Simulation summary

crystal & case & functional & remark & result \\
\hline
amorphous InGaZnO4 of low density (5.24 g/cm³) & O atom (bonded to 2 Ga and 1 Zn at 1.81 to 1.97 Å), defect-free, quenched sample 3 & LAK on r2SCAN geometries & such values missed their lab check; a learned potential made the glass & quadrupole coupling C_Q of ¹⁷O 4.79 MHz \\
a-InGaO (In:Ga = 3:1) & O atom (bonded to 4 In at 2.10 to 2.45 Å), defect-free, quenched sample 2 & HSE06 on r2SCAN geometries & such values missed their lab check; a learned potential made the glass & quadrupole coupling C_Q of ¹⁷O 4.68 MHz \\
amorphous InGaZnO_x (In/Ga/Zn molar ratio 5/1/6) & O atom (bonded to 1 Ga and 2 Zn; 3.29 Å from the defect) at interstitial H (charge +1; as a hydroxyl; nearest metals Zn at 2.4 Å, Zn at 2.5 Å, In at 2.5 Å, Zn at 2.5 Å and Ga at 2.6 Å) & LAK on r2SCAN geometries & such values missed their lab check; a learned potential made the glass & quadrupole coupling C_Q of ¹⁷O 3.40 MHz \\
a-InZnO (In:Zn = 1:1) & O atom (bonded to 2 In and 2 Zn at 1.96 to 2.37 Å), defect-free, quenched sample 2 & HSE06 on r2SCAN geometries & such values missed their lab check; a learned potential made the glass & quadrupole coupling C_Q of ¹⁷O 2.68 MHz \\
amorphous InGaZnO_x (In/Ga/Zn molar ratio 4/2/3) & O atom (bonded to 2 In, 1 Ga and 1 Zn; 2.95 Å from the defect) at an O vacancy holding one H (charge +1; as H on metal; the missing O was bonded to 2 In and 2 Zn; nearest metals Zn at 1.8 Å, Zn at 1.9 Å, In at 2.0 Å, In at 2.6 Å and In at 3.7 Å) & LAK on r2SCAN geometries & such values missed their lab check; a learned potential made the glass & quadrupole coupling C_Q of ¹⁷O -2.37 MHz \\
a-InGaO (In:Ga = 1:1) & O atom (bonded to 2 Ga; 3.60 Å from the defect) at an O vacancy holding one H (charge +1; as H on metal; the missing O was bonded to 3 In; nearest metals In at 2.0 Å, In at 2.1 Å, In at 2.5 Å, Ga at 3.2 Å and In at 3.5 Å) & HSE06 on r2SCAN geometries & such values missed their lab check; a learned potential made the glass & quadrupole coupling C_Q of ¹⁷O -5.61 MHz \\
amorphous InGaZnO_x (In/Ga/Zn molar ratio 2/2/1) & O atom (bonded to 3 In; 3.70 Å from the defect) at interstitial H (charge +1; as a hydroxyl; nearest metals In at 2.3 Å, In at 2.6 Å, In at 2.7 Å, In at 2.7 Å and Ga at 3.0 Å) & LAK on r2SCAN geometries & such values missed their lab check; a learned potential made the glass; includes a lasting rearrangement of the glass & quadrupole coupling C_Q of ¹⁷O 4.35 MHz \\
amorphous In-Ga oxide (In:Ga = 1:2) & O atom (bonded to 1 In and 2 Ga at 1.85 to 2.07 Å) (the lower in coupling of 2 such), defect-free, quenched sample 1 & DFT-r2SCAN & such values missed their lab check; a learned potential made the glass & quadrupole coupling C_Q of ¹⁷O 4.59 MHz; field-gradient asymmetry η 0.20 \\
a-GaZnO (Ga:Zn = 1:1) & O atom (bonded to 1 Ga and 3 Zn; 3.84 Å from the defect) at interstitial H (charge +1; as a hydroxyl; nearest metals Ga at 2.2 Å, Zn at 2.4 Å, Zn at 2.5 Å, Zn at 2.6 Å and Ga at 2.7 Å) & HSE06 on r2SCAN geometries & such values missed their lab check; a learned potential made the glass & quadrupole coupling C_Q of ¹⁷O 2.26 MHz \\
amorphous InGaZnO_x (In/Ga/Zn molar ratio 1/1/2) & O atom (bonded to 1 In, 1 Ga and 2 Zn; to 1 Ga and 3 Zn without the defect; 3.12 Å from the defect) at an O vacancy holding one H (charge -1; as H on metal; the missing O was bonded to 2 In and 2 Zn; nearest metals Zn at 1.6 Å, In at 1.9 Å, Zn at 2.3 Å, In at 2.8 Å and Zn at 3.5 Å) & HSE06 on r2SCAN geometries & such values missed their lab check; a learned potential made the glass; metals trap two of the electrons, and in HSE06 such forms are almost never as stable as charge +1 & quadrupole coupling C_Q of ¹⁷O 2.48 MHz \\
Ga₂O₃ in the amorphous state & O atom (bonded to 4 Ga; to 3 Ga without the defect; 3.91 Å from the defect) at an O vacancy holding one H (charge +1; as H on metal; the missing O was bonded to 3 Ga; nearest metals Ga at 1.7 Å, Ga at 2.0 Å, Ga at 2.0 Å, Ga at 2.9 Å and Ga at 3.1 Å) & LAK on r2SCAN geometries & such values missed their lab check; a learned potential made the glass & quadrupole coupling C_Q of ¹⁷O -3.05 MHz \\
In₂O₃ in the amorphous state & O atom (bonded to 3 In; 2.04 Å from the defect) at interstitial H (charge +1; as a hydroxyl; nearest metals In at 2.6 Å, In at 2.6 Å, In at 2.6 Å, In at 3.1 Å and In at 3.5 Å) & DFT-r2SCAN & such values missed their lab check; a learned potential made the glass & quadrupole coupling C_Q of ¹⁷O 4.93 MHz; field-gradient asymmetry η 0.51 \\
amorphous InGaZnO_x (In/Ga/Zn molar ratio 1/2/1) & O atom (neighbours Ga at 1.85 Å (which has 4 O), Ga at 1.87 Å (4 O), Zn at 1.99 Å (3 O); 2.55 Å from the defect) at an O vacancy (charge 0; the missing O was bonded to 1 In, 2 Ga and 1 Zn; nearest metals In at 1.4 Å, Ga at 1.8 Å, Zn at 2.5 Å, Ga at 2.5 Å and Ga at 3.5 Å) & DFT-r2SCAN & such values missed their lab check; a learned potential made the glass & quadrupole coupling C_Q of ¹⁷O 6.02 MHz; field-gradient asymmetry η 0.28 \\
amorphous InGaZnO_x (In/Ga/Zn molar ratio 1/3/6) & O atom (bonded to 1 Ga and 3 Zn; 2.00 Å from the defect) at interstitial H (charge -1; as a hydroxyl; nearest metals Zn at 2.3 Å, Zn at 2.4 Å, Ga at 2.4 Å, Zn at 2.7 Å and Zn at 2.9 Å) & DFT-r2SCAN & such values missed their lab check; a learned potential made the glass; metals trap two of the electrons, and in HSE06 such forms are almost never as stable as charge +1 & quadrupole coupling C_Q of ¹⁷O 2.30 MHz; field-gradient asymmetry η 0.51 \\
amorphous InGaZnO_x (In/Ga/Zn molar ratio 2/3/1) & O atom (bonded to 1 In, 1 Ga and 1 Zn; 3.70 Å from the defect) at interstitial H (charge +1; as a hydroxyl; nearest metals Ga at 2.4 Å, Zn at 2.8 Å, In at 2.8 Å, In at 3.4 Å and In at 3.5 Å) & DFT-r2SCAN & such values missed their lab check; a learned potential made the glass & quadrupole coupling C_Q of ¹⁷O 6.74 MHz; field-gradient asymmetry η 0.38 \\
a-InZnO (In:Zn = 2:1) & O atom (bonded to 2 In and 2 Zn; 2.48 Å from the defect) at an O vacancy holding two H (charge 0; as two H on metals; the missing O was bonded to 4 In; nearest metals In at 2.1 Å, In at 2.2 Å, In at 2.7 Å, In at 3.0 Å and In at 3.5 Å) & LAK on r2SCAN geometries & such values missed their lab check; a learned potential made the glass; the structure isn't a minimum in HSE06 & quadrupole coupling C_Q of ¹⁷O -2.66 MHz \\
amorphous InGaZnO_x (In/Ga/Zn molar ratio 3/1/1) & O atom (bonded to 4 In; 2.88 Å from the defect) at an O vacancy holding one H (charge +1; as H on metal; the missing O was bonded to 3 In and 1 Ga; nearest metals Ga at 1.7 Å, In at 2.3 Å, In at 2.6 Å, In at 2.7 Å and In at 3.3 Å) & LAK on r2SCAN geometries & such values missed their lab check; a learned potential made the glass & quadrupole coupling C_Q of ¹⁷O 3.28 MHz \\
a-GaZnO (Ga:Zn = 1:2) & O atom (bonded to 2 Ga and 1 Zn; to 2 Ga and 2 Zn without the defect; 3.46 Å from the defect) at an O vacancy holding one H (charge -1; as H on metal; the missing O was bonded to 1 Ga and 3 Zn; nearest metals Zn at 1.5 Å, Zn at 1.6 Å, Zn at 1.8 Å, Zn at 2.0 Å and Zn at 3.3 Å) & DFT-r2SCAN & such values missed their lab check; a learned potential made the glass; metals trap two of the electrons, and in HSE06 such forms are almost never as stable as charge +1 & quadrupole coupling C_Q of ¹⁷O 4.71 MHz; field-gradient asymmetry η 0.11 \\
amorphous InGaZnO_x (In/Ga/Zn molar ratio 5/1/3) & O atom (neighbours Zn at 2.05 Å (which has 4 O), In at 2.15 Å (6 O), In at 2.21 Å (5 O), In at 2.27 Å (6 O); 2.4 Å from the defect) at an O vacancy (charge +2; the missing O was bonded to 4 In; nearest metals In at 2.2 Å, In at 2.4 Å, In at 2.4 Å, In at 2.4 Å and Zn at 3.6 Å) & LAK on r2SCAN geometries & such values missed their lab check; a learned potential made the glass & quadrupole coupling C_Q of ¹⁷O 2.40 MHz; field-gradient asymmetry η 0.43 \\
a-InZnO (In:Zn = 1:3) & O atom (bonded to 1 In and 3 Zn; to 4 Zn without the defect; 3.23 Å from the defect) at an O vacancy holding two H (charge +2; as one H on metal and a hydroxyl; the missing O was bonded to 1 In and 3 Zn; nearest metals Zn at 1.9 Å, Zn at 1.9 Å, In at 2.4 Å, Zn at 2.5 Å and Zn at 3.0 Å) & LAK on r2SCAN geometries & such values missed their lab check; a learned potential made the glass & quadrupole coupling C_Q of ¹⁷O -2.05 MHz \\
amorphous InGaZnO_x (In/Ga/Zn molar ratio 4/1/1) & O atom (bonded to 3 In and 1 Ga; to 2 In and 1 Ga without the defect; 2.59 Å from the defect) at interstitial H (charge -1; as H on metal; nearest metals In at 1.9 Å, In at 2.0 Å, Ga at 2.8 Å, In at 3.0 Å and In at 3.1 Å) & LAK on r2SCAN geometries & such values missed their lab check; a learned potential made the glass; usually not the lowest form at this charge & quadrupole coupling C_Q of ¹⁷O 3.65 MHz \\
amorphous InGaZnO_x (In/Ga/Zn molar ratio 1/4/1) & O atom (bonded to 2 Ga and 1 Zn at 1.83 to 2.01 Å), defect-free, quenched sample 2 & LAK on r2SCAN geometries & such values missed their lab check; a learned potential made the glass; the sign means little, as η is near 1 & quadrupole coupling C_Q of ¹⁷O -3.52 MHz \\
amorphous In-Zn oxide (In:Zn = 1:5) & O atom (bonded to 1 In and 3 Zn; 3.03 Å from the defect) at an O vacancy holding one H (charge -1; as H on metal; the missing O was bonded to 3 In; nearest metals In at 2.1 Å, In at 2.1 Å, In at 2.3 Å, In at 3.5 Å and Zn at 3.5 Å) & DFT-r2SCAN & such values missed their lab check; a learned potential made the glass; it may ionize in a larger cell; metals trap two of the electrons, and in HSE06 such forms are almost never as stable as charge +1; the sign means little, as η is near 1 & quadrupole coupling C_Q of ¹⁷O -1.36 MHz; field-gradient asymmetry η 0.94 \\
amorphous InGaZnO_x (In/Ga/Zn molar ratio 1/1/4) & O atom (bonded to 1 Ga and 3 Zn at 1.85 to 2.01 Å), defect-free, quenched sample 2 & r2SCAN with semicore states & such values missed their lab check; a learned potential made the glass & quadrupole coupling C_Q of ¹⁷O 2.10 MHz \\
amorphous InGaZnO_x (In/Ga/Zn molar ratio 10/1/1) & O atom (bonded to 3 In; 3.71 Å from the defect) at an O vacancy (charge 0; the missing O was bonded to 3 In; nearest metals In at 1.8 Å, In at 1.8 Å, In at 3.0 Å, In at 3.2 Å and In at 3.5 Å) & DFT-r2SCAN & such values missed their lab check; a learned potential made the glass & quadrupole coupling C_Q of ¹⁷O 4.17 MHz; field-gradient asymmetry η 0.60 \\
amorphous InGaZnO_x (In/Ga/Zn molar ratio 3/1/2) & O atom (bonded to 2 In and 1 Ga; 3.06 Å from the defect) at an O vacancy holding two H (charge +2; as one H on metal and a hydroxyl; the missing O was bonded to 2 In and 1 Ga; nearest metals In at 2.1 Å, In at 2.4 Å, Ga at 2.4 Å, Ga at 3.2 Å and Zn at 3.5 Å) & HSE06 on r2SCAN geometries & such values missed their lab check; a learned potential made the glass & quadrupole coupling C_Q of ¹⁷O 5.85 MHz \\
amorphous In-Ga-Zn oxide (In:Ga:Zn = 2:1:2) & O atom (bonded to 2 In, 1 Ga and 1 Zn; 3.20 Å from the defect) at an O vacancy (charge 0; the missing O was bonded to 2 In, 1 Ga and 1 Zn; nearest metals Zn at 1.5 Å, In at 1.9 Å, Ga at 2.5 Å, In at 2.6 Å and Zn at 3.1 Å) & LAK on r2SCAN geometries & such values missed their lab check; a learned potential made the glass & quadrupole coupling C_Q of ¹⁷O -2.11 MHz \\